DFT results

| Compound | Space group | Method | Formation energy [eV/atom] |
|---|---|---|---|
| Y3Mg3AlSi2 | P-62m | r²SCAN | -0.51 |